First-principles data

At the r2SCAN+D3(BJ)-ATM level, a neutral Zn-on-Al antisite (site 2 of 2) in ZnAl2SnO6 [R3] (40-atom cell) shows a calculated largest energy gap near the Fermi level of 3.357 eV and a calculated highest occupied to lowest unoccupied eigenvalue gap of 0.000 eV.
According to r2SCAN meta-GGA, a neutral lead-on-zirconium antisite defect (5-fold site) in Zr-Pb compound Zr$_{5}$Pb$_{3}$ [#193] (supercell of 32 atoms) has a mean radial shift ⟨Δr⟩ of the defect's first neighbours (negative if inward) of 0.076 Å and a largest displacement magnitude among host-lattice atoms of 0.119 Å.
At the r2SCAN+D3(BJ)-ATM+SOC level, the (100) surface plane of Sr$_{2}$TeH$_{2}$ [#139] (thickness t = 8.2 Å) (remark: doubtful: it includes the strain energy of another functional's geometry) shows a γ$_{surf}$ of 0.93 J/m².
At the DFT-LDA level, the (110) surface plane of Mn-Co-Pt-Ni compound MnCoPt$_{2}$Ni$_{2}$ [#10] (thickness t = 13.7 Å) shows an E$_{vac}$ − E$_{F}$ of 4.90 eV.
At the DFT (PBEsol) level, Ga substituting for Fe in cubic perovskite SrFeO3 [Pm-3m] (1 in 7) shows an electronic density of states near the Fermi level (within about 0.4 eV) of 0.226 states/eV per atom, a spin polarisation in the vicinity of the Fermi level of -30.30 %, a net spin magnetisation per cell of 19.9 Bohr magnetons and a largest atomic spin magnetic moment of 2.573 Bohr magnetons.
At the HSE12s level, YbBr$_{2}$ (ytterbium bromide) [#60] shows a calculated direct band gap of 4.048 eV.
According to r2SCAN meta-GGA, ordered Al$_{0.5}$Ga$_{0.5}$P$_{0.5}$As$_{0.5}$ [#119] has an electronic density of states near the Fermi level (within about 0.4 eV) of 0.407 states/eV per atom.
At the MACE-MPA-0 (machine-learned potential) level, Mo substituting for Ta in TaWSi [Pnma] (1 in 8) shows a substitution energy of 0.78 eV.
According to r2SCAN meta-GGA, PtAu3 [R-3m] has an average volume per atom of 16.9 Å3/atom.
At the DFT (PBEsol) level, a neutral gallium-on-aluminum antisite defect (site 3 of 3) in Ba$_{2}$Ga$_{3}$Al$_{4}$Ge (barium gallium aluminum germanide) [#115] (40-atom supercell, elemental reference states) shows a formation energy of -0.18 eV.
At the r2SCAN meta-GGA level, Mg$_{3}$Pd$_{4}$Sb (magnesium palladium antimonide) [#12] shows an electronic density of states near the Fermi level (within about 0.4 eV) of 0.299 states/eV per atom.
According to rVV10, a neutral Hf interstitial in Hf2Sn2S3Se5 [P3m1] (36-atom cell, from the pure elements) (remark: doubtful: it includes the strain energy of another functional's geometry) has a formation energy of -2.25 eV.
At the DFT (PBEsol) level, the (110) surface of Rh4Pt5 [I4/mmm] (11.6 Å film) shows a calculated VBM–CBM gap of 0.00 eV.
At the r2SCAN meta-GGA level, a neutral aluminum-on-silver antisite defect (site 3 of 3) in Ag-Al compound Ag$_{5}$Al [#123] (supercell of 24 atoms) shows an electronic density of states near the Fermi level (within about 0.4 eV) of 0.247 states/eV per atom.
According to HSE12, the (0001) surface plane of Mg-Ga compound Mg$_{2}$Ga [#194] (thickness t = 14.4 Å) has an electronic density of states near the Fermi level (within about 0.2 eV) of 0.339 states/eV per atom.
At the r2SCAN meta-GGA level, a neutral As vacancy in HfNi2As2 [P-3m1] (30-atom cell) shows an electronic density of states near the Fermi level (within about 0.4 eV) of 0.610 states/eV per atom.
At the r2SCAN+D3(BJ)-ATM level, a 2D sheet of ordered MoS$_{0.5}$SeTe$_{0.5}$ (remark: doubtful) shows a valence band maximum below the vacuum level of 5.10 eV.
At the HSE06+D3 level, a 2D sheet of ordered SnS$_{1.5}$Se$_{0.5}$ [#2] (layer number N = 1) (remark: doubtful) shows a directional harmonic mean hole mass ⟨1/m$_{h}$*⟩⁻¹ of 0.463 m₀.
According to HSE06 hybrid DFT, a neutral lanthanum vacancy defect (6-fold site) in La$_{2}$CN$_{3}$Cl [#65] (supercell of 28 atoms) has a calculated largest energy gap near the Fermi level of 1.575 eV, a calculated highest occupied to lowest unoccupied eigenvalue gap of 1.575 eV, a net spin magnetisation per cell of 1 Bohr magnetons and a largest atomic spin magnetic moment of 0.189 Bohr magnetons.
According to r2SCAN meta-GGA, a lanthanum-for-titanium substitution in C11b PdTi$_{2}$ (1 out of 18) has a unit cell dimension a of 3.148 Å, a lattice parameter c of 9.980 Å, a mean distance between the dopant and its 14 nearest neighbours of 3.065 Å and a ΔV/V (per-atom volumes) of 3.514 %.
At the r2SCAN+rVV10 level, the (100) surface plane of CaHOF [#31] (thickness t = 10.6 Å) shows a calculated VBM–CBM gap of 4.88 eV.
According to r2SCAN meta-GGA, the (100) surface plane of Nb$_{3}$Hf$_{2}$C$_{2}$N$_{3}$ [#12] (thickness t = 18.4 Å) has an electronic density of states near the Fermi level (within about 0.2 eV) of 0.396 states/eV per atom.
At the r2SCAN+rVV10 level, a rhenium-for-zirconium substitution in 1T-ZrTe$_{2}$ [#164] (1 out of 9) shows an electronic density of states near the Fermi level (within about 0.4 eV) of 0.286 states/eV per atom, a spin polarisation in the vicinity of the Fermi level of -11.85 % and a largest atomic spin magnetic moment of 1.986 Bohr magnetons.
At the optB88-vdW level, CuSc$_{4}$C$_{2}$Sb [#187] shows an electronic density of states near the Fermi level (within about 0.4 eV) of 0.499 states/eV per atom.
According to SevenNet-0 (machine-learned potential), a neutral palladium vacancy defect (12-fold site) in Pd$_{5}$SnSe (palladium tin selenide) [#123] (28-atom supercell, elemental reference states) has a formation energy of 0.64 eV.
According to WC, the (0001) surface plane of Ba-Au-Bi compound BaAu$_{3}$Bi$_{3}$ [#176] (thickness t = 12.0 Å) has an E$_{vac}$ − E$_{F}$ of 3.49 eV.
At the PET-OMat-S (machine-learned potential) level, YbNi2Sn [Pm-3m] shows a formation energy per atom of -0.36 eV/atom.
According to DFT (PBEsol), a palladium-for-silver substitution (next to 5 Ag and 7 Al) in Ag-Al compound Ag$_{4}$Al$_{5}$ [#12] (1 out of 12) has an electronic density of states near the Fermi level (within about 0.4 eV) of 0.299 states/eV per atom.
According to BEEF-vdW, the (110) surface of Ti4Co5Ag [P4/mmm] (8.4 Å film) has an E$_{vac}$ − E$_{F}$ of 4.40 eV.
According to N12, a (10-10) film of ZrNi2Si (about 10 Å thick (on the ordered crystal's own axes), with Ru for the outermost Ni) has an electronic density of states near the Fermi level (within about 0.2 eV) of 0.599 states/eV per atom.
According to BEEF-vdW, the Ru-Ir-Cu-Al compound Ru$_{3}$Ir$_{2}$Cu$_{2}$Al$_{3}$ [#2] has an electronic density of states near the Fermi level (within about 0.4 eV) of 0.908 states/eV per atom.
According to r2SCAN meta-GGA, the (010) surface plane of ordered GaP$_{0.5}$Sb$_{0.5}$ [#8] (thickness t = 8.2 Å) has a γ$_{surf}$ of 0.61 J/m².